Calculated properties

- TiTaW<sub>2</sub>Mo<sub>4</sub> (#123): EAM (force field) bulk elastic modulus 253 GPa
- ordered Na<sub>0.5</sub>Li<sub>0.5</sub>NbO<sub>3</sub> (#146), (0001) plane strained biaxially by -3.6%, remaining dimensions unchanged: HSE06@PBE calculated E<sub>g</sub> (direct) 5.300 eV